Simulation summary

## TaP (tantalum phosphide) in I4₁md, tetragonal, freestanding 2.85-nm-thick (001)-oriented thin film, Ta-terminated upper face, dissimilar lower face, 20 atomic layers
RPBE on rescaled r²SCAN geometries results
remark: functionals differ widely on its moments
density of states at the Fermi level: 0.247 states/(eV atom)

## amorphous In-Ga-Zn oxide (In:Ga:Zn = 3:2:1), O vacancy holding two H (charge 0)
r²SCAN results
remark: not checked against measurements; a learned potential made the glass; with the core hole its sign may differ; some sites include a lasting rearrangement of the glass
initial-state O 1s BE shift (avg. over O within 4 Å of the defect vs. same atoms without it, avg. of 8 sites): 0.04 eV
initial-state chemical shift of the O 1s binding energy (average for neighbouring O atoms up to 4 Å from the defect, relative to their own defect-free values, lower end of the range over 8 sites): -0.13 eV
initial-state chemical shift of the O 1s binding energy (average for neighbouring O atoms up to 4 Å from the defect, relative to their own defect-free values, upper end of the range over 8 sites): 0.36 eV
scatter (1σ) of the initial-state O 1s binding-energy shift among 8 sites, each averaged over the O within 4 Å of the defect, relative to the same atoms without it: 0.15 eV

## a-InZnO (In:Zn = 1:3), In atom (neighbours O at 2.07, 2.10, 2.17 and 2.21 Å; H at 1.82 Å; nearest metal Zn at 3.13 Å; 1.82 Å from the defect) at an O vacancy holding two H (charge 0; as two H on metals; the missing O was bonded to 1 In and 3 Zn; nearest metals In at 2.0 Å, Zn at 2.1 Å, Zn at 2.1 Å, Zn at 2.3 Å and In at 3.3 Å)
r²SCAN ΔSCF results
remark: not checked against measurements; a learned potential made the glass
In 3d core-level binding energy shift relative to the In average in the defect-free film: -0.07 eV

## amorphous indium gallium zinc oxide with an atomic ratio of In:Ga:Zn = 3:1:1, O atom (bonded to 2 In and 2 Zn; 3.32 Å from the defect) at an O vacancy (charge 0; the missing O was bonded to 2 In and 2 Zn; nearest metals In at 1.6 Å, In at 1.8 Å, Zn at 2.3 Å, Zn at 2.5 Å and Zn at 3.2 Å)
HSE06 on r²SCAN geometries results
remark: such values missed their lab check; a learned potential made the glass; includes a lasting rearrangement of the glass
C_Q(¹⁷O): 2.09 MHz

## Cl_i defect in amorphous In-Ga-Zn oxide, cation ratio In:Ga:Zn = 2:1:2, at a site where it rests at charge -1 as a chloride ion, with Cl bonded to Zn at 2.57 Å, Ga at 2.60 Å, Zn at 2.63 Å, In at 2.66 Å, In at 2.98 Å, Fermi level at the conduction band minimum, against ½Cl2
HISS results
remark: a learned potential made the glass; not checked against measurements; one site in one model
energy required to form the defect in charge state -1: -0.96 eV

## chlorine transfer to the surface (SiH₂Cl₂* → SiH₂Cl* + Cl*) on Si-terminated NbSi₂(101̄2) with an initial Si adatom density of 13.7 nm⁻², lateral cell area: 1.53 nm²
RPBE//rev-vdW-DF2 results
remark: the layer has a lower arrangement that the search missed; the reactant is unbound in this method, so this means little
activation barrier relative to the adsorbed reactant: 0.83 eV

## OH-covered a-Ta₂O₅ with 4.7 OH nm⁻², reaction O-Hf(NMe2)3* + H2O → O-Hf(NMe2)2(OH)* + HNMe2 (co-reactant's ligand exchange; following O-H* + Hf(NMe2)4 → O-Hf(NMe2)3* + HNMe2; the grafted Hf is bonded to one O and one OH of the surface), lateral cell area of 1.27 nm²
HSE06-D3(BJ)//r²SCAN+rVV10 results
remark: r2SCAN+rVV10 missed its lab check on barriers; a barrierless path may exist; a lower path may exist; one patch of a glass that a learned potential made; other bonds change too; the starting surface has a lower form
activation energy of the reverse reaction starting from the adsorbed products: 1.01 eV
overall barrier height, largest energy difference between any state and a later, higher one, counting desorption: 0.45 eV

## interstitial nitrogen in the Σ5 (310)[001] symmetrical tilt grain boundary of face-centred cubic Cu, boundary area 0.20 nm² per nitrogen atom, laterally clamped tension normal to the boundary at 0 K, bicrystal with 40 sites, least width 3.6 Å, boundary spacing 12 Å, clean bicrystal length as gauge length, tension counted positive
PBEsol results
remark: not fully relaxed
stress along the loading direction at 18% strain: 9.7 GPa

## C on O's site with added H near the interface of amorphous SiO2 on β-Ga2O3(-201), 3.2 Å into the β-Ga2O3 from interface 1
HISS results
remark: one site in one model; includes a wider rearrangement of the stack; not checked against measurements
H binding energy at fixed charge state q = +3 (free-atom reference, positive = bound): 4.14 eV
H binding energy at fixed charge state q = +2 (free-atom reference, positive = bound): 2.33 eV

## hexagonal gallium nitride, nearest-neighbor V(N)–P(N) pair, net spin moment: 0 μB for charge +1, 1 μB for charge 0, metastable defect configuration for charge +1
HISS results
remark: such values missed their lab check
relaxation energy in charge state +1, from the equilibrium geometry of charge state 0: 0.86 eV
SHR in charge state +1, from the geometry of charge state 0: 30
ħΩ (charge +1, +1/0 configuration coordinate): 25 meV
relaxation energy in charge state 0, from the equilibrium geometry of charge state +1: 0.83 eV
SHR in charge state 0, from the geometry of charge state +1: 28
ħΩ (charge 0, +1/0 configuration coordinate): 26 meV

## reconstructed clean monoclinic HfO₂(001) after O → 2 Br replacement at a density of 0.9 per nm², recoil ejection of Br from the surface, 6.005 eV Br recoil perpendicular to and away from the surface, outermost site, 1 Br–Hf surface bond, cell area 1.06 nm², 0 K, one run
r²SCAN molecular dynamics results
remark: the fragment may still share charge with the slab where its flight was stopped
height of the Br atom above its initial position at 138.26 fs: 3.54 Å

## amorphous ZrO2 on amorphous SiO2, Si atom (bonded to 3 O at 1.54 to 1.56 Å; 2.2 Å from the defect's centre; 3.6 Å into the amorphous SiO2 from the interface) at an O vacancy (charge +2; 3.1 Å into the amorphous SiO2 from the interface) in a stack
r²SCAN ΔSCF on HSE06 geometries results
remark: atoms' shifts narrowly missed their lab check; one small model of the interface; a final state kept from drawing electrons into an empty level; the frozen core made Si's shifts 12% too large in test molecules
Si 2p XPS peak shift toward higher binding energy from the average position inside the amorphous SiO₂ before the defect is introduced: 2.07 eV

## amorphous In-Zn oxide (In:Zn = 1:5), Zn atom (bonded to 4 O; 3.29 Å from the defect) at an O vacancy with one H 4.0 Å away (charge -1; as H on metal; the missing O was bonded to 4 Zn; the metals nearest to the vacant site are In at 1.9 Å, Zn at 2.0 Å, Zn at 2.0 Å, Zn at 2.0 Å and In at 3.2 Å)
HSE06 on r²SCAN geometries results
remark: such values missed their lab check; a learned potential made the glass; it may ionize in a larger cell; metals trap two of the electrons, and in HSE06 such forms are almost never as stable as charge +1; the sign means little, as η is near 1
⁶⁷Zn quadrupolar coupling constant C_Q: 16.0 MHz

## the gas-phase protolysis MoH2Cp2 + H2O2 → MoH(OOH)Cp2 + H2
transition-state theory with Eckart tunneling on PW6B95-D3(BJ)//ωB97X-D3(BJ) results
remark: the same calculation in ωB97M-V missed its lab check on rates
common logarithm of the high-pressure limiting rate coefficient in cm³ molecule⁻¹ s⁻¹ at 100 °C: -40.0
common logarithm of the high-pressure limiting rate coefficient in cm³ molecule⁻¹ s⁻¹ at 200 °C: -34.5
common logarithm of the high-pressure limiting rate coefficient in cm³ molecule⁻¹ s⁻¹ at 300 °C: -30.8
common logarithm of the high-pressure limiting rate coefficient in cm³ molecule⁻¹ s⁻¹ at 400 °C: -28.1

## α-cristobalite SiO₂(101) slab bearing 4.9 single silanols (≡Si-OH) per square nanometer of surface, band of the O-H stretch of hydrogen-bonded OH bonded to Si (the 2nd highest in wavenumber of 3 such; one mode per cell) at the reacting site after the step O-H* + Si(nPr)(OMe)3 → O-Si(OMe)3* + C3H8, A_cell = 1.6 nm²
r²SCAN+rVV10 results
remark: such values missed their lab check in r2SCAN+rVV10; the product may have lower forms; rough for a hydrogen-bonded group
anharmonic vibrational frequency in the Morse approximation: 3343 1/cm

## TaAl₃ (tantalum trialuminide) in I4/mmm, tetragonal, D022 structure, [101] tensile loading, all other stress components relaxed to zero
r²SCAN results
lateral strain ε_lat parallel to [010] at 15% axial extension: -4.5 %
lateral strain ε_lat parallel to [010] at 17.5% axial extension: -6.0 %
lateral strain ε_lat parallel to [010] at 20% axial extension: -8.4 %

## a-GaZnO (Ga:Zn = 2:1), O atom (neighbours Ga at 1.84 Å (which has 4 O), Ga at 1.85 Å (5 O), Zn at 2.09 Å (4 O)), quenched structure 4, no defects
r²SCAN results
remark: not checked against measurements; a learned potential made the glass
O 1s binding energy shift without final-state effects, relative to the O average in the defect-free film: -0.27 eV

## TS1 structure on the aqueous-phase pathway for Ge–Si scission of GeH₂(OH)-SiH₃ (a molecular model of SiGe) by the NH₂O⁻ anion, 3 further explicit waters, etchant at 1 mol/L, associative path; at this point: Ge-O forms and H transfer
ωB97M-V/SMD//B3LYP-D4 results
Wiberg bond index (WBI) for the Ge-Si bond to the departing group: 0.98
intrinsic atomic orbital (IAO) charge on the Ge center: 0.64 e
IAO-derived partial atomic charge on the Si being displaced: 0.43 e
Wiberg index of the developing Ge···O bond: 0.18

## wurtzite aluminum nitride, Pd(Al) center, M_tot = 1 μ_B at q = +2, M_tot = 2 μ_B at q = +1
HISS + one-dimensional multiphonon theory with HSE06 coupling results
remark: other routes probably dominate; such values missed their lab check badly, and real capture can be far faster
hole capture cross-section σp at 300 K via direct multiphonon emission, defect charge q = +1 before capture: 1.7e-20 cm²

## an O vacancy with added 2 F near the interface of Si4O5N2 on Si(001), 0.3 Å into the amorphous Si4O5N2 from interface 1
r²SCAN results
remark: one site in one model; one charge is only metastable; its depth differs with its charge; the same calculation in HSE06 missed its lab check
+1/0 trap level above the silicon valence band edge: -1.29 eV

## non-crystalline Ga₂O₃, O atom (of a hydroxyl; neighbours Ga at 1.91 Å (which has 4 O), Ga at 2.05 Å (6 O), Ga at 2.30 Å (6 O); H at 0.976 Å; 0.98 Å from the defect) at interstitial H (charge +1; as a hydroxyl; nearest metals Ga at 2.3 Å, Ga at 2.4 Å, Ga at 2.7 Å, Ga at 2.7 Å and Ga at 3.0 Å)
HSE06 on r²SCAN geometries results
remark: such values missed their lab check; a learned potential made the glass; the sign means little, as η is near 1
C_Q(¹⁷O): -5.65 MHz
quadrupolar asymmetry parameter ηQ: 0.99

## InN (0001) surface, 2×2, In adatoms, otherwise adsorbate-free, reaction CH4(g) → CH3* + H* (dissociative adsorption; CH3 goes to the In rest atom and H to the In adatom) at an adatom and the nearest rest atom (bare In and bare In), lateral cell area of 1.30 nm²
r²SCAN+rVV10 results
remark: not checked against measurements; its electronic state is in doubt; the path was followed in a higher electronic state
reaction energy relative to the separated reactants: -0.35 eV

## ordered Hf₀.₅Zr₀.₅O₂ in Pc, monoclinic, nearest-neighbor V(O)–La(Hf) pair, polar orthorhombic phase, Hf and Zr in alternate (001) planes, charge 0, spin 1/2, on the O site with 2 Hf and 1 Zr at a mean 2.11 Å, about C1 symmetry, nucleus: Hf with 6 O at 2.03 to 2.22 Å, 3.6 Å from the atom with the most spin
PBEsol on HSE06 geometries results
spin density integrated over the atom's Voronoi cell: 0.142 electrons

## InP(110) (clean surface), reaction Ga(CH3)3(g) → Ga(CH3)2* + CH3* (dissociative adsorption; Ga(CH3)2 goes to the P atom and CH3 to the In atom) at two top atoms that face each other across a trough (bare In and bare P), lateral cell size 1.47 nm²
transition-state theory on rev-vdW-DF2//r²SCAN+rVV10 results
remark: r2SCAN+rVV10 missed its lab check on barriers
log10 of the rate constant (s⁻¹) for reaction from the adsorbed state at 400 °C: 11.9
log10 of the rate constant (s⁻¹) for reaction from the adsorbed state at 550 °C: 12.0
log10 of the rate constant (s⁻¹) for reaction from the adsorbed state at 700 °C: 12.1

## chlorine-assisted abstraction Si₂H₆* + Cl* → SiH₃SiH₂* + HCl* on Rh(211) precovered with 5.6 Cl per nm², lateral cell area: 1.07 nm²
r²SCAN+rVV10//rev-vdW-DF2 results
remark: not checked against measurements; an adsorbed state may be short-lived; only a state on top of the layer, and a chemisorbed one may have been missed; it may split as it lands; a bond is so stretched that an adsorbate may be little more than its pieces; the slab's lower magnetic state isn't used
reaction energy relative to isolated adsorbed species, without coadsorbate interactions: -1.86 eV

## pristine Ru(0001), Co atom (bonded to 10 C) of intact adsorbed CoCp2, adsorbate coverage of 0.99 per nm²
RPBE ΔSCF on r²SCAN+rVV10 geometries results
remark: not checked against measurements; may be in another magnetic state; less sure for a transition metal in a compound
core-level Co 2p3/2 binding-energy shift (relative to Co bonded to 7 C in gaseous CoCp(CO)2, after adding the adsorbate-free surface's work function): -3.21 eV

## Pd in Fm-3m, Br trapped at a vacancy, Br next to 12 Pd, including the vacancy's formation, Br taken from Br2 gas
PBEsol on rescaled r²SCAN geometries results
remark: not checked against measurements; run without spin, though r2SCAN would give the crystal moments
solution energy E_sol excluding zero-point energy: 1.05 eV
ΔE_sol (with r2SCAN ZPE correction): 1.05 eV

## Ge(111) with one F bonded to every outermost Ge atom, etch step (*Ge)2GeF2 + HCl(g) → (*Ge)GeClF2 + *GeH (HCl breaking the Ge-Ge back bond; once the site has reacted with 1 F2), A = 1.25 nm² per surface cell
HSE06-D3(BJ)//r²SCAN+rVV10 results
remark: r2SCAN+rVV10 missed its lab check on barriers; an adsorbed atom starts beneath the surface; other bonds change too
E(TS) − E(adsorbed state): 1.30 eV
transition state energy with respect to the separated reactants: 1.10 eV
Eb,rev: 1.05 eV
max_(i<j) (Ej − Ei) along the reaction path: 1.30 eV

## adsorbate-free α-Al₂O₃(11̄02), ordered monolayer of the alcohol C18H38O (R-OH → RO* + H*, R = octadecyl, H* on a surface anion), 2.74 molecules/nm², 2 per cell
r²SCAN+rVV10 on rev-vdW-DF2 geometries results
remark: not checked against measurements
ΔE_rxn per molecule (vs uncoated surface + gas, negative if favourable): -3.29 eV

## Ru(GeCl₃)₂(CO)₄ crystal, molecular solid crystallizing in P21/c, primitive cell containing 2 formula units
r²SCAN+rVV10//rev-vdW-DF2 results
remark: the same calculation in rev-vdW-DF2 missed its lab check on differences between like compounds
electronic sublimation energy (no vibrational corrections): 124.2 kJ mol⁻¹
Δ_subH at 298 K: 118.4 kJ mol⁻¹

## reaction SiH₃Cl* → SiH₃* + Cl* on Ru/Si-terminated CsCl-type RuSi(110) precovered with 14.4 Si per nm², lateral cell area: 0.97 nm²
harmonic transition-state theory on rev-vdW-DF2 results
remark: this method missed its lab check on clean surfaces' barriers
log10 of the rate constant of the forward reaction in s⁻¹ at 200 °C: 3.1
log10 of the rate constant of the forward reaction in s⁻¹ at 300 °C: 4.6
log10 of the rate constant of the forward reaction in s⁻¹ at 400 °C: 5.7
log10 of the fraction of gas-phase collisions with the surface that lead to reaction at 300 °C: -7.9

## Ta,N-codoped monoclinic ZrO₂ (P21/c) with Ta on 6.25% of cation sites and N on 3.12% of anion sites, fully relaxed, single Zr₃₀Ta₂O₆₂N₂ SQS
PBEsol results
remark: not checked against measurements
E − E_Pca2_1: -59.2 meV per formula unit